{"formula": "monoclinic NbNi3P2", "sg": "Pm, No. 6", "xc": "PBE", "magnetic moment [μB/atom]": 0.0}
{"formula": "orthorhombic LiO4SrV", "sg": "Cmcm, No. 63", "xc": "PBE+U", "magnetic moment [μB/atom]": 0.0}
{"formula": "MnCuP", "sg": "P-62m", "xc": "rev-vdW-DF2", "magnetic moment [μB/atom]": 0.8}
{"formula": "hexagonal InMnO3", "sg": "P63/mmc, No. 194", "xc": "LDA", "remark": "not the ground state", "magnetic moment [μB/atom]": 0.8}
{"formula": "orthorhombic Co7Ru", "sg": "Amm2, No. 38", "case": "uniaxial [010] strain of -1%", "xc": "PBE", "magnetic moment [μB/atom]": 1.4}
{"formula": "half-Heusler PdMnSb", "sg": "F-43m", "xc": "PBEsol", "magnetic moment [μB/atom]": 1.3, "experiment": "saturation moment per atom 1.32 μB (C1b)"}
{"formula": "tetragonal FeIn2Ru", "sg": "P4/mmm, No. 123", "case": "pressure: 6 GPa", "xc": "r2SCAN", "remark": "doubtful", "magnetic moment [μB/atom]": 0.6}
{"formula": "trigonal F5Na2OV", "sg": "P31, No. 144", "xc": "r2SCAN", "magnetic moment [μB/atom]": 0.0}